[r2SCAN] Pd5PtAs in P4/mmm: shortest Pd–As distance = 2.48 Å, shortest Pd–Pt distance = 2.79 Å
[r²SCAN+U] CoO6RhSr in P1, no. 1: shortest Co–O distance = 1.80 Å, shortest Rh–O distance = 1.90 Å, shortest Sr–O distance = 2.50 Å
[r2SCAN] Ba2CuZn6Ga in R-3m: shortest Cu–Zn distance = 2.38 Å, shortest Zn–Ga distance = 2.64 Å, shortest Ba–Zn distance = 3.40 Å
[r²SCAN+rVV10] C8H9NO2 in P21/c: shortest H–O distance = 0.98 Å, shortest C–H distance = 1.08 Å, shortest C–N distance = 1.29 Å, shortest C–O distance = 1.36 Å, closest C–C contact distance = 1.38 Å